TiBr4 adsorbed on bare ruthenium(0001) (1.01 nm² of surface per supercell) was studied in optB88-vdW//r2SCAN+rVV10 (remark: not checked against measurements; the adsorbed molecule has a nearly broken bond), where its molecular adsorption energy (negative if bound) equals -3.64 eV.

Within HSE06-D3(BJ)//r2SCAN+rVV10, MoCl5 adsorbed on a full inhibitor layer of trimethoxy(propyl)silane (bound by Si(nPr)(OMe)3 + H* → SiC5H13O2* + CH4O; 2.8 per nm²), less one molecule per cell, on a-SiO$_{2}$ with an OH site density of 4.1 sites/nm² (1.45 nm² of surface per supercell) (remark: not checked against measurements; one patch of a glass that a learned potential made; the slab has a lower form) is found to have a molecular adsorption energy (negative if bound) of -1.22 eV.